Simulation summary

crystal	case	functional	intrinsic atomic orbital charge on Ce [e]	mean intrinsic atomic orbital charge per hydroxide ligand [e]	mean intrinsic atomic orbital charge per water ligand [e]	intrinsic atomic orbital charge on the most positive H [e]
[Ce(OH)4(H2O)2] in water	S = 0 state in a distorted octahedral environment	ωB97M-V/SMD//B3LYP-D4 with no outer waters	1.32	-0.41	0.16	0.428